Crystal, Symmetry, Theory, Computed band gap Eg [eV]
lithium aluminum ditelluride, "I-42d, no. 122", DD-r2SCANH with spin-orbit coupling, 3.36
tin(IV) hydride, "I4/mmm, no. 139", HSE06, 2.27
CsGaO2, C2/c, HSE06, 4.70
half-Heusler NbCoSn, -, r2SCAN, 1.17
barium hexafluorohafnate, "Fm-3m, no. 225", HSE06, 9.10
CdCO3, Pnma, HSE06, 4.16
FeOCl-type zirconium nitride bromide, -, HSE06, 2.89
Ti2Fe3Al2, "P6/mmm, no. 191", PBE, 0.00